DFT results

Calculations on decohesion at a (0001) layer of selenium atoms substituting for ruthenium in Ru (elemental ruthenium) [P6_3/mmc] (3.95 Se per nm² or 1 per 4 primitive cells of the plane, neutral cell, cut between atomic planes 2.13 Å apart) with r2SCAN meta-GGA (remark: this method missed its lab check) yield an E_seg per Se atom (bulk → relaxed cleavage surface, negative values weaken cohesion) of -2.99 eV and a relative change in relaxed W_sep vs. the pure crystal of -33.0 %.